Calculated properties

compound; space group; method; remark; net magnetization [Bohr magnetons per atom]
In₄Hf₃O₁₂; P-1; r2SCAN; -; 0.00
OsSbAs; P2₁2₁2₁; r2SCAN; -; 0.00
rhombohedral cesium germanium bromide; R3m; r2SCAN; -; 0.00
KMnMoF₆; F-43m; r2SCAN; -; 0.22
V₂BC; Cmcm; r2SCAN; -; 0.00
Li₂CaRu₃P₃; P4/nmm; r2SCAN; -; 0.00
lithium tetrafluoroaurate; C2/c; r2SCAN; -; 0.00
BaAl2As2O7; R32; r2SCAN; -; 0.00
NaNi₃O₆; C2/m; r2SCAN; -; 0.30
Mn₂Fe₆O₁₁; C2/m; r2SCAN+rVV10; -; 0.00
BeAuF5; C2/c; r2SCAN+rVV10; the magnetic order is undecided; 0.00
Rb₂LiCoF₆; P6₃mc; r2SCAN+U; the magnetic order is undecided; 0.00
titanium dioxide; Imma; HSE06; -; 0.00
HgPt(CN)₂; P2₁; r2SCAN+rVV10; -; 0.00
KCaBO₃; C2/c; r2SCAN; -; 0.00
BiVO4; Amm2; PBE; -; 0.00